formula, space group, case, theory, remark, density of states within about 0.2 eV of the Fermi energy [states/eV per atom]
TaNb4Mo5, P4/mmm, "(110) surface, 9.0 Å film", r2SCAN+SOC, doubtful, 0.866
Mg5Rh4In, P4/mmm, "(110) surface, 6.6 Å film", DFT-PBEsol, doubtful, 0.757
(001)-oriented Ag3Te2 surface, No. 113, d_slab = 5.1 Å, r2SCAN+SOC, -, 0.943
(001)-oriented CaIn2Pd surface, No. 63, d_slab = 11.6 Å, r2SCAN+SOC, -, 0.514